First-principles data

When a (110) film of InGaAs2 (about 8 Å thick, with P for the outermost As) is calculated with DFT (r2SCAN), the electron affinity is 3.95 eV.

We ran HISS on a (101) slab of Mn2BaGe2 (I4/mmm) (11.5 Å film) and found that its electronic DOS in a window of about ±0.2 eV centered on the Fermi energy is 0.230 states/eV per atom, its spin polarization around the Fermi energy is 77.57 % and its largest on-site spin moment is 4.105 μB.

When a neutral hafnium-on-ruthenium antisite defect in RuHf2Ge2 (P4/mbm) (30-atom cell) is calculated with DFT (r2SCAN), the average outward displacement of the defect's nearest neighbors is 0.073 Å and the maximum atomic displacement in the host lattice is 0.240 Å.

When a substitutional arsenic dopant in palladium (Pd) (Fm-3m) (1 in 27) is calculated with DFT (r2SCAN), the electronic DOS in a window of about ±0.4 eV centered on the Fermi energy is 1.497 states/eV per atom.

When a (110) slab of ordered Sr0.2Ca0.8S (C2/m) (11.4 Å film) is calculated with HISS, the ionisation energy is 5.49 eV.

We ran DFT (r2SCAN) on carbon at the nitrogen position (site 3 of 3) in Ta5HfN6 (P-3m1) (1 in 24) and found that its electronic DOS in a window of about ±0.4 eV centered on the Fermi energy is 0.305 states/eV per atom.

When a (001) slab of Ni7Zr2 (C2/m) (6.0 Å film) is calculated with DFT-PBEsol, the electronic DOS in a window of about ±0.2 eV centered on the Fermi energy is 1.506 states/eV per atom.

We ran r²SCAN+D3(BJ) on a neutral F vacancy (site 1 of 2) in KBaVF6 (P3m1) (27-atom cell, from the pure elements) (remark: doubtful: it includes the strain energy of another functional's geometry) and found that its defect formation enthalpy ΔH_f is 5.67 eV.

We ran DFT (LDA) on Ge3C5 (Cm) and found that its hole effective mass (harmonic mean over directions) is 0.480 mₑ.

We ran hybrid DFT (HSE06) on a (110)-oriented film of ruthenium diboride (RuB2) (about 7 Å thick, with C for the outermost B) and found that its electron work function is 5.58 eV.

We ran DFT-PBEsol on the (100) surface of AuSn3Sb (P21/c) (9.6 Å film) and found that its electron work function is 4.30 eV.

We ran DFT-PBEsol on a (010) slab of NiMnIn2O6 (P2_1/c) (10.6 Å film) and found that its largest on-site spin moment is 2.650 μB.

When a free-standing 2D crystal of GaIn5Se3S3 (Cm) (1 layer) is calculated with rVV10, the electron effective mass is 0.20 mₑ.

When BiPbAsO5 (P-1) is calculated with DFT (r2SCAN), the electron effective mass is 0.62 mₑ.

When a (110) slab of PdPt4Ru (P4/mmm) (3.9 Å film) is calculated with optB88-vdW, the electron work function is 5.83 eV.

We ran hybrid DFT (HSE06) on Cu2Ag3PdSn2 (Pm) and found that its electronic DOS in a window of about ±0.4 eV centered on the Fermi energy is 0.267 states/eV per atom.

When the (100) surface of Mg2Cd3S5 (I-4m2) (8.2 Å film) is calculated with hybrid DFT (HSE06), the theoretical band gap is 3.19 eV.

We ran BLYP on Sn2AuCu5 (Amm2) (remark: doubtful: it includes the strain energy of another functional's geometry) and found that its formation energy per atom is 0.16 eV per atom.

We ran CAM-B3LYP on silicon at the phosphorus position in cadmium germanium phosphide chalcopyrite (1 in 16) (remark: doubtful) and found that its theoretical width of the largest electronic gap close to E_F is 2.806 eV. In the lab, undoped CdGeP2 (chalcopyrite, I-42d) shows a band gap of 1.8 eV (298 K).

When NbZr2CN2 (I4/mmm) is calculated with DFT (r2SCAN), the lattice parameter a is 3.209 Å, the c-axis length is 13.81 Å, the density ρ is 7.365 g/cm3, the mean distance to the closest neighbouring atom is 2.250 Å and the minimum distance between any two atoms is 2.229 Å.

We ran hybrid DFT (HSE06) on carbon at the nitrogen position (site 2 of 3) in In3Sc4N7 (R3) (1 in 14) and found that its substitution energy is 4.08 eV.

We ran DFT-PBEsol on LaZnGe (I-4m2) and found that its density ρ is 6.872 g/cm3, its mean distance to the closest neighbouring atom is 2.707 Å and its average distance between Ge and its 3 nearest neighbours is 2.467 Å.

We ran r²SCAN+D3(BJ)+SOC on Cu2Ag3 (P4mm) (remark: doubtful: it includes the strain energy of another functional's geometry) and found that its formation energy per atom is 0.07 eV per atom.

When Sn2RhCo3Sc2 (Fmmm) is calculated with hybrid DFT (HSE06), the total magnetic moment per atom is 0.28 Bohr magnetons per atom.

We ran r²SCAN+D4 on In3AuBa (I4mm) and found that its electronic DOS in a window of about ±0.4 eV centered on the Fermi energy is 0.391 states/eV per atom.

When Al6Co5Rh (P4/mmm) is calculated with DFT (r2SCAN), the electronic DOS in a window of about ±0.4 eV centered on the Fermi energy is 0.444 states/eV per atom.

When a neutral titanium-on-silicon antisite defect (next to 4 Mo, 2 Si and 4 Ti) in Mo4Ti2Si5 (C2/c) (44-atom cell) is calculated with DFT (r2SCAN), the electronic DOS in a window of about ±0.4 eV centered on the Fermi energy is 0.589 states/eV per atom.

We ran DFT-PBEsol on a (110) slab of AgPtLa2Mg4 (Amm2) (5.8 Å film) and found that its surface energy per unit area is 1.12 J/m2.

We ran PET-MAD-S 1.6 (machine-learned potential) on germanium at the selenium position in Ga2Se2Te (I4_1md) (1 in 16) and found that its substitution energy is 2.61 eV.

We ran DFT (r2SCAN) on a (010) slab of Pd5V (Cmmm) (11.4 Å film) and found that its theoretical band gap is 0.00 eV.

When a (11-20) slab of Ta3AsP2 (P-6m2) (6.6 Å film) is calculated with hybrid DFT (HSE06) (remark: doubtful: it includes the strain energy of another functional's geometry), the surface energy per unit area is 2.54 J/m2.

We ran r²SCAN+SOC on Mg5PdAg4 (P4/mmm) (remark: doubtful: it includes the strain energy of another functional's geometry) and found that its formation energy per atom is -0.31 eV per atom.